Calculated properties

1. Rh2NiGe (Fm-3m), (110) surface, 6.2 Å film: HISS (remark: doubtful: it includes the strain energy of another functional's geometry) surface energy per unit area 0.9 J m⁻²
2. Pt2Si2Zn (C2/m, monoclinic), (110) face, film thickness 16.5 Å: N12 (remark: doubtful: it includes the strain energy of another functional's geometry) surface energy per unit area 1.5 J m⁻²
3. NbSn (Cmcm, orthorhombic), (010) face, film thickness 10.2 Å: DFT (PBEsol) surface energy per unit area 1.3 J m⁻²
4. Al2Cu4Zn3 (P-3m1, trigonal), (10-10) face, film thickness 7.2 Å: DFT (LDA) (remark: doubtful: it includes the strain energy of another functional's geometry) surface energy per unit area 1.3 J m⁻²
5. AuPd4 (Immm, orthorhombic), (001) face, film thickness 20.8 Å: vdW-DF-cx (remark: doubtful: it includes the strain energy of another functional's geometry) surface energy per unit area 2.2 J m⁻²
6. FePd6Zn5 (C2/m, monoclinic), (100) face, film thickness 13.0 Å: DFT (r2SCAN) surface energy per unit area 1.3 J m⁻²
7. NpH2 (Fm-3m), (111) surface, 11.8 Å film: DFT (r2SCAN) (remark: not the ground state) surface energy per unit area 0.6 J m⁻²
8. LaAu2Ag2 (I4/mmm), (101) surface, 11.5 Å film: DFT (LDA) (remark: doubtful: it includes the strain energy of another functional's geometry) surface energy per unit area 1.3 J m⁻²
9. BaGa4Pt2Rh (R-3m, rhombohedral), (10-10) face, film thickness 6.1 Å: r2SCAN+SOC (remark: doubtful: it includes the strain energy of another functional's geometry) surface energy per unit area 1.2 J m⁻²
10. Al3Sr2Zn (Cm, monoclinic), (010) face, film thickness 4.7 Å: DFT (PBEsol) surface energy per unit area 0.9 J m⁻²
11. CsSe2TeTl (C2/m, monoclinic), (010) face, film thickness 8.1 Å: DFT (LDA) (remark: doubtful: it includes the strain energy of another functional's geometry) surface energy per unit area 0.3 J m⁻²
12. BiBr6CsSr (P312, trigonal), (11-20) face, film thickness 3.8 Å: HISS (remark: doubtful: it includes the strain energy of another functional's geometry) surface energy per unit area 0.2 J m⁻²
13. strontium metavanadate (SrV2O6) (C2/m, monoclinic), (110) face, film thickness 10.0 Å: DFT (r2SCAN) (remark: doubtful: the cells may differ in a second way, such as a distortion that only some of them made, so their differences needn't come from the stated change) surface energy per unit area 0.5 J m⁻²
14. LiLuS2 (I41/amd), (101) surface, 9.5 Å film: HISS+SOC (remark: doubtful: it includes the strain energy of another functional's geometry) surface energy per unit area 0.5 J m⁻²
15. Pt5Sc2Zn (Pbam, orthorhombic), (100) face, film thickness 13.9 Å: DFT (r2SCAN) surface energy per unit area 2.1 J m⁻²
16. InZn5Zr6 (Immm, orthorhombic), (001) face, film thickness 6.5 Å: hybrid DFT (HSE06) (remark: doubtful: it includes the strain energy of another functional's geometry) surface energy per unit area 1.8 J m⁻²
17. Ca3Zn (Pnma, orthorhombic), (010) face, film thickness 9.9 Å: DFT (r2SCAN) surface energy per unit area 0.6 J m⁻²
18. Ni2P3V4 (Amm2, orthorhombic), (010) face, film thickness 5.2 Å: MS0 (remark: doubtful: it includes the strain energy of another functional's geometry) surface energy per unit area 2.0 J m⁻²
19. PtRhScSn (I-4m2, tetragonal), (100) face, film thickness 6.3 Å: r2SCAN+D3(BJ) surface energy per unit area 1.9 J m⁻²
20. HgZnSeTe (Pmn21), (110) surface, 7.7 Å film: WC (remark: doubtful: it includes the strain energy of another functional's geometry) surface energy per unit area 0.4 J m⁻²
21. Mo3Ta3W2 (Immm, orthorhombic), (010) face, film thickness 9.0 Å: DFT (LDA) (remark: doubtful: it includes the strain energy of another functional's geometry) surface energy per unit area 3.4 J m⁻²
22. HfMnRhTi (P4mm, tetragonal), (110) face, film thickness 10.9 Å: DFT (PBEsol) surface energy per unit area 2.5 J m⁻²
23. BGa2P3 (Cm, monoclinic), (010) face, film thickness 10.9 Å: HISS (remark: doubtful: it includes the strain energy of another functional's geometry) surface energy per unit area 1.0 J m⁻²
24. Au3Cu2Zr3 (P-62m, hexagonal), (10-10) face, film thickness 11.9 Å: hybrid DFT (HSE06) (remark: doubtful: it includes the strain energy of another functional's geometry) surface energy per unit area 1.6 J m⁻²
25. Ag3Cu2 (P4/nmm, tetragonal), (101) face, film thickness 5.6 Å: HSE12 (remark: doubtful: it includes the strain energy of another functional's geometry) surface energy per unit area 1.0 J m⁻²
26. Co7V3 (C2/m, monoclinic), (100) face, film thickness 12.4 Å: DFT (PBEsol) (remark: doubtful) surface energy per unit area 3.0 J m⁻²
27. BiBrMgS2 (C2/m, monoclinic), (100) face, film thickness 18.9 Å: vdW-DF-C09 (remark: doubtful: it includes the strain energy of another functional's geometry) surface energy per unit area 0.6 J m⁻²
28. eta-N2Ti3, (11-20) face, film thickness 7.5 Å: PET-MAD-S 1.6 (machine-learned potential) surface energy per unit area 2.9 J m⁻²
29. MoPt3 (Pmmm), (110) surface, 6.8 Å film: r2SCAN+SOC (remark: doubtful: it includes the strain energy of another functional's geometry) surface energy per unit area 1.9 J m⁻²
30. CoPPd (P4/nmm, tetragonal), (100) face, film thickness 7.1 Å: MACE-MPA-0 (machine-learned potential) surface energy per unit area 1.5 J m⁻²
31. Ni3N (P6322), (11-20) surface, 9.1 Å film: r2SCAN+rVV10 (remark: doubtful: it includes the strain energy of another functional's geometry) surface energy per unit area 2.4 J m⁻²
32. dicalcium nitride hydride (Ca2NH) (R-3m, rhombohedral), (11-20) face, film thickness 7.1 Å: hybrid DFT (HSE06) surface energy per unit area 1.2 J m⁻²